Calculated properties

Calculations on Zn2CuNiSe4 (No. 121) with DFT-PBEsol yield a calculated band gap E_g of 0.00 eV.